Simulation summary

Co5Te8 (C2/m); DFT (PBEsol); density of states N(E) averaged over approximately E_F ± 0.4 eV: 0.638 states/eV per atom; spin polarization P close to the Fermi level: -9.44 %
NbMoSi (Pnma), at 5 GPa; OFR2; density of states N(E) averaged over approximately E_F ± 0.4 eV: 0.662 states/eV per atom
SnGe12C3 (Pm); DFT (r2SCAN); density of states N(E) averaged over approximately E_F ± 0.4 eV: 0.117 states/eV per atom
In2C3P6 (Cmmm); DFT-LDA; density of states N(E) averaged over approximately E_F ± 0.4 eV: 0.323 states/eV per atom